Fe2Pt2Ni5, (100) surface slab, thickness ≈ 12 Å, indices referred to the ordered cell, Mn substituted for the outermost Ni
functional: PBEsol
average DOS within approximately ±0.2 eV of the Fermi level: 1.073 states/eV per atom
spin polarization near the Fermi level: -45.36 %
maximum site-projected spin moment: 3.225 μB

Y2CuTe in Cmcm
functional: PET-OMat-S (machine-learned potential)
volume per atom: 25.6 Å³/atom

V4Mo3 in R-3m
functional: r²SCAN+SOC
formation energy from the elements: -0.12 eV/atom

CdIn4Sb4S (11-20) surface in R3m, slab thickness = 9.1 Å
functional: r²SCAN
avg. NN distance rNN: 2.719 Å
vertical distance between the film's topmost and bottommost nuclei: 7.709 Å
shortest interatomic distance: 2.447 Å

xifengite (Fe5Si3), Ga-on-Fe substitution (Ga_Fe) (15-fold site), 1/20 substitution
functional: r²SCAN
lattice parameter along the a axis: 6.728 Å
cell parameter along the c axis: 4.646 Å
average bond length at the dopant site (15 nearest neighbors): 2.804 Å
ΔV_atom/V_atom: 0.478 %

Ba3Ta2TiO9 in P-3m1
functional: HSE12s
average DOS within approximately ±0.4 eV of the Fermi level: 0.212 states/eV per atom

RbScPo2 in R-3m
functional: r²SCAN
bulk modulus B0: 28 GPa

Ba3Au (11-20) surface in R-3m, slab thickness = 11.5 Å
functional: LDA
electron work function: 1.53 eV

melilite-type Sr2CdGe2OS6
functional: PBEsol
volume per atom: 23.6 Å³/atom

Y2Pt2Bi (1 0 0) surface in P4/mbm, slab thickness = 7.9 Å
functional: AM05
electron work function: 3.03 eV

Ca2Fe2Ge2N (0 1 0) surface in C2/m, slab thickness = 9.8 Å
functional: HSE06
computed band gap: 0.00 eV

hafnium vanadate in Pa-3, Ge-on-O substitution (Ge_O) (next to 2 V), 1/28 substitution
functional: PBEsol
remark: doubtful: differences from other cells or methods may come from unequal k-meshes, smearings or other settings
maximum site-projected spin moment: 0.440 μB

CaLaAgTe3 (0 1 0) surface in P2_1/m, slab thickness = 4.3 Å
functional: r²SCAN
surface energy σ: 0.48 J m-2

Mg2In9Ga in P4/mmm, neutral missing In atom (v_In) (site 3 of 4), 24-atom supercell, elemental reference states
functional: mBEEF
remark: doubtful: it includes the strain energy of another functional's geometry
formation energy E_f: 0.41 eV

TaFeIr6 in Pmma
functional: r²SCAN
remark: not the ground state
volume per atom: 14.4 Å³/atom

TiCu2Al4 in R3m, Zr-on-Ti substitution (Zr_Ti), 1/4 substitution
functional: HSE06
ΔE_sub: 0.40 eV

Ag2Te3 (0 1 0) surface in Immm, slab thickness = 13.0 Å
functional: HISS
remark: doubtful
average DOS within approximately ±0.2 eV of the Fermi level: 0.226 states/eV per atom

epsilon1-tricopper germanide (1 0 0) surface in Pmmn, slab thickness = 10.4 Å
functional: r²SCAN
electron work function: 4.81 eV
experimental value: Cu3Ge (ε1, orthorhombic, Pmmn): work function 4.47 eV (film, epitaxial on c-plane sapphire, average, calibrated against HOPG, KPFM)

ScGa2AlN4 in Ama2
functional: HSE06
optical transition energy (median): 8.317 eV

RbCrSe2 in P-3m1
functional: r²SCAN
me*: 0.47 m0

PtPdZn4 in C2/m, (110) surface, 13.4 Å film
functional: optB86b-vdW
electron work function: 4.45 eV

TaVWSi6 (0 1 0) surface in Fmm2, slab thickness = 11.9 Å
functional: PBEsol
average DOS within approximately ±0.2 eV of the Fermi level: 0.534 states/eV per atom

vacancy-ordered double perovskite cesium hexaiodotellurate
functional: r²SCANh
computed largest energy gap near the Fermi level: 2.104 eV
computed energy separation between the highest filled and lowest empty states: 2.104 eV
experimental value: optical gap 1.59 eV (approximate, UV-visible diffuse reflectance)

mercuric selenide (1 0 0) surface in Pmmn, slab thickness = 10.8 Å
functional: LDA
ionisation energy: 5.68 eV
experimental value: HgSe (F-43m): ionisation energy 5.8 eV (photoelectric threshold)